Simulation summary

According to LC-ωPBE-D3(BJ)/SMD//B3LYP-D4 with no outer waters, the aqueous conversion of [Cd(C2H2N3)(H2O)5]⁺ (octahedral, singlet, ligand bound by 1 ring N) to [Cd(C2H3N3)(OH)(H2O)3]⁺ (trigonal bipyramidal, singlet, ligand bound by 1 ring N, protonated at ring N) (balanced by liquid water; ligand, in any protonation state: 1,2,4-triazole) (remark: not checked against measurements) has a standard Gibbs energy change at 25 °C of 6.3 kJ/mol.
According to LC-ωPBE-D3(BJ)/SMD//B3LYP-D4 with no outer waters, the aqueous conversion of [FeF(OH)(H2O)4]⁺ (octahedral, sextet) to [FeF(OH)(H2O)3]⁺ (trigonal bipyramidal, sextet) (stoichiometry completed with H₂O(l)) (remark: not checked against measurements) has a standard Gibbs energy change at 25 °C of 13.7 kJ/mol.
At the LC-ωPBE-D3(BJ)/SMD//B3LYP-D4 with no outer waters level, the aqueous conversion of [WO(C4H4O5)(OH)2] (distorted octahedral, singlet, ligand bound by 1 alcohol O and 2 carboxyl O, protonated at carboxyl O) to [WO2(C4H5O5)(OH)(H2O)] (octahedral, singlet, ligand bound by 1 alcohol O and 1 carboxyl O, protonated at carboxyl O ×2) (balanced by liquid water; ligand, in any protonation state: L-malate) (remark: not checked against measurements) shows a standard Gibbs energy change at 25 °C of 17.4 kJ/mol.
According to ωB97M-V/SMD//B3LYP-D4 with no outer waters, the aqueous conversion of [CuF2(H2O)4] (octahedral, doublet) to [CuF2(H2O)2] (square planar, doublet) (stoichiometry completed with H₂O(l)) (remark: not checked against measurements) has a standard Gibbs energy change at 25 °C of -1.0 kJ/mol.
At the r2SCAN-D4/SMD//B3LYP-D4 with no outer waters level, the aqueous conversion of [Ti(C2O4)(OH)(H2O)3]⁺ (distorted octahedral, singlet, ligand bound by 2 carboxyl O) to [Ti(C2O4)(OH)(H2O)4]⁺ (pentagonal bipyramidal, singlet, ligand bound by 2 carboxyl O) (balanced by liquid water; ligand, in any protonation state: oxalate) (remark: not checked against measurements) shows a standard Gibbs energy change at 25 °C of 10.0 kJ/mol.
According to LC-ωPBE-D3(BJ)/SMD//B3LYP-D4 with no outer waters, the aqueous conversion of [Ru(NH3)(H2O)5]⁴⁺ (octahedral, triplet) to [Ru(NH3)(H2O)6]⁴⁺ (capped octahedral, singlet) (stoichiometry completed with H₂O(l)) (remark: not checked against measurements) has a standard Gibbs energy change at 25 °C of 60.4 kJ/mol.
According to ωB97M-V/SMD//B3LYP-D4 with no outer waters, the aqueous conversion of [Bi(C4H4O6)(H2O)5]⁺ (distorted pentagonal bipyramidal, singlet, ligand bound by 1 alcohol O and 1 carboxyl O, protonated at alcohol O and carboxyl O) to [Bi(C4H4O6)(H2O)2]⁺ (square pyramidal, singlet, ligand bound by 1 alcohol O, 1 alcohol OH and 1 carboxyl O, protonated at carboxyl O and coordinated alcohol O) (balanced by liquid water; ligand, in any protonation state: L-tartrate) (remark: not checked against measurements) has a standard Gibbs energy change at 25 °C of 5.2 kJ/mol.
At the ωB97M-V/SMD//B3LYP-D4 with no outer waters level, the aqueous conversion of [Ni(C2H4O7P2)(H2O)4]²⁻ (octahedral, triplet, ligand bound by 2 phosphoryl O, protonated at alcohol O) to [Ni(C2H4O7P2)(H2O)3]²⁻ (square pyramidal, triplet, ligand bound by 2 phosphoryl O, protonated at alcohol O) (balanced by liquid water; ligand, in any protonation state: 1-hydroxyethane-1,1-diphosphonate) (remark: not checked against measurements) shows a standard Gibbs energy change at 25 °C of 21.6 kJ/mol.
According to ωB97M-V/SMD//B3LYP-D4 with 12 explicit outer waters and a learned potential's vibrations, the aqueous conversion of [Cr(C2H7NO)(H2O)5]³⁺ (octahedral, quartet, ligand bound by 1 alcohol O, protonated at amine N) to [Cr(C2H8NO)(OH)(H2O)4]³⁺ (octahedral, quartet, ligand bound by 1 alcohol OH, protonated at amine N and coordinated alcohol O) (balanced by liquid water; ligand, in any protonation state: ethanolamine) (remark: not checked against measurements; unsure by about 10 kJ/mol) has a standard Gibbs energy change at 25 °C of 2.0 kJ/mol.
According to LC-ωPBE-D3(BJ)/SMD//B3LYP-D4 with no outer waters, the aqueous conversion of [Mn(OH)2(H2O)3] (distorted trigonal bipyramidal, sextet) to [Mn(OH)2(H2O)] (trigonal planar, sextet) (stoichiometry completed with H₂O(l)) (remark: not checked against measurements) has a standard Gibbs energy change at 25 °C of 12.8 kJ/mol.
At the ωB97M-V/SMD//B3LYP-D4 with no outer waters level, the aqueous conversion of [Au(C2H8NO)(OH)(H2O)2]³⁺ (square planar, singlet, ligand bound by 1 amine N, protonated at alcohol O ×2) to [Au(C2H7NO)(H2O)3]³⁺ (square planar, singlet, ligand bound by 1 amine N, protonated at alcohol O) (balanced by liquid water; ligand, in any protonation state: ethanolamine) (remark: not checked against measurements; a structure keeps a stray imaginary mode) shows a standard Gibbs energy change at 25 °C of 4.2 kJ/mol.
At the r2SCAN-D4/SMD//B3LYP-D4 with no outer waters level, the aqueous conversion of [Pb(OH)(H2O)4]⁺ (roughly square pyramidal, singlet) to [Pb(OH)(H2O)3]⁺ (seesaw, singlet) (stoichiometry completed with H₂O(l)) (remark: not checked against measurements) shows a standard Gibbs energy change at 25 °C of -7.4 kJ/mol.
At the LC-ωPBE-D3(BJ)/SMD//B3LYP-D4 with no outer waters level, the aqueous conversion of [Ge(C6H6O7)(OH)2(H2O)] (trigonal bipyramidal, singlet, ligand bound by 1 alcohol O and 1 carboxyl O, protonated at carboxyl O ×2) to [Ge(C6H6O7)(OH)2] (tetrahedral, singlet, ligand bound by 1 alcohol O and 1 carboxyl O, protonated at carboxyl O ×2) (balanced by liquid water; ligand, in any protonation state: citrate) (remark: not checked against measurements) shows a standard Gibbs energy change at 25 °C of -2.8 kJ/mol.
At the PBE0-D3(BJ)/SMD//B3LYP-D4 with no outer waters level, the aqueous conversion of [SiF4(H2O)2] (octahedral, singlet) to [SiF4] (tetrahedral, singlet) (stoichiometry completed with H₂O(l)) (remark: not checked against measurements) shows a standard Gibbs energy change at 25 °C of 3.9 kJ/mol.
At the ωB97M-V/SMD//B3LYP-D4 with no outer waters level, the aqueous conversion of [Hf(C3H2O4)(H2O)6]²⁺ (square antiprismatic, singlet, ligand bound by 2 carboxyl O) to [Hf(C3H3O4)(OH)(H2O)4]²⁺ (pentagonal bipyramidal, singlet, ligand bound by 2 carboxyl O, protonated at carboxyl O) (balanced by liquid water; ligand, in any protonation state: malonate) (remark: not checked against measurements) shows a standard Gibbs energy change at 25 °C of 8.5 kJ/mol.
According to r2SCAN-D4/SMD//B3LYP-D4 with no outer waters, the aqueous conversion of [Ni(C2H7NO)2(H2O)2]²⁺ (octahedral, triplet, ligand bound by 2 alcohol OH and 2 amine N, protonated at coordinated alcohol O ×2) to [Ni(C2H7NO)2(H2O)3]²⁺ (octahedral, triplet, ligand bound by 1 alcohol OH and 2 amine N, protonated at alcohol O and coordinated alcohol O) (balanced by liquid water; ligand, in any protonation state: ethanolamine) (remark: not checked against measurements) has a standard Gibbs energy change at 25 °C of 12.8 kJ/mol.
At the r2SCAN-D4/SMD//B3LYP-D4 with no outer waters level, the aqueous conversion of [Zn(C2H4O7P2)(H2O)3]²⁻ (distorted trigonal bipyramidal, singlet, ligand bound by 2 phosphoryl O, protonated at alcohol O) to [Zn(C2H5O7P2)(OH)(H2O)2]²⁻ (tetrahedral, singlet, ligand bound by 1 phosphoryl O, protonated at alcohol O and phosphoryl O) (balanced by liquid water; ligand, in any protonation state: 1-hydroxyethane-1,1-diphosphonate) (remark: not checked against measurements) shows a standard Gibbs energy change at 25 °C of 9.5 kJ/mol.
At the LC-ωPBE-D3(BJ)/SMD//B3LYP-D4 with no outer waters level, the aqueous conversion of [Y(NH3)(H2O)7]³⁺ (square antiprismatic, singlet) to [Y(NH3)(H2O)8]³⁺ (tricapped trigonal prismatic, singlet) (stoichiometry completed with H₂O(l)) (remark: not checked against measurements) shows a standard Gibbs energy change at 25 °C of 23.4 kJ/mol.
According to r2SCAN-D4/SMD//B3LYP-D4 with no outer waters, the aqueous conversion of [Ga(C3H10N2)(H2O)4]³⁺ (octahedral, singlet, ligand bound by 2 amine N) to [Ga(C3H11N2)(OH)(H2O)4]³⁺ (octahedral, singlet, ligand bound by 1 amine N, protonated at amine N) (balanced by liquid water; ligand, in any protonation state: 1,3-diaminopropane) (remark: not checked against measurements) has a standard Gibbs energy change at 25 °C of 2.3 kJ/mol.
At the LC-ωPBE-D3(BJ)/SMD//B3LYP-D4 with no outer waters level, the aqueous conversion of [CrCl2(H2O)3] (square pyramidal, quintet) to [CrCl2(H2O)4] (octahedral, quintet) (stoichiometry completed with H₂O(l)) (remark: not checked against measurements) shows a standard Gibbs energy change at 25 °C of 13.9 kJ/mol.
At the PBE0-D3(BJ)/SMD//B3LYP-D4 with no outer waters level, the aqueous conversion of [Mn(C5H7O2)(H2O)4]⁺ (octahedral, sextet, ligand bound by 2 carbonyl O) to [Mn(C5H7O2)(H2O)3]⁺ (trigonal bipyramidal, sextet, ligand bound by 2 carbonyl O) (balanced by liquid water; ligand, in any protonation state: acetylacetonate) (remark: not checked against measurements) shows a standard Gibbs energy change at 25 °C of 7.7 kJ/mol.
According to LC-ωPBE-D3(BJ)/SMD//B3LYP-D4 with no outer waters, the aqueous conversion of [TiF5(H2O)]⁻ (octahedral, singlet) to [TiF5]⁻ (trigonal bipyramidal, singlet) (balanced by liquid water) (remark: not checked against measurements) has a standard Gibbs energy change at 25 °C of 5.4 kJ/mol.
According to ωB97M-V/SMD//B3LYP-D4 with 12 explicit outer waters and a learned potential's vibrations, the aqueous conversion of [YF5(H2O)]²⁻ (octahedral, singlet) to [YF5(H2O)2]²⁻ (capped trigonal prismatic, singlet) (stoichiometry completed with H₂O(l)) (remark: not checked against measurements; unsure by about 10 kJ/mol) has a standard Gibbs energy change at 25 °C of 26.0 kJ/mol.
At the r2SCAN-D4/SMD//B3LYP-D4 with no outer waters level, the aqueous conversion of [Ce(H2O)8]³⁺ (square antiprismatic, doublet) to [Ce(H2O)9]³⁺ (tricapped trigonal prismatic, doublet) (stoichiometry completed with H₂O(l)) (remark: not checked against measurements; Ce's f orbital was held fixed, which can move it by several kJ/mol) shows a standard Gibbs energy change at 25 °C of -5.6 kJ/mol.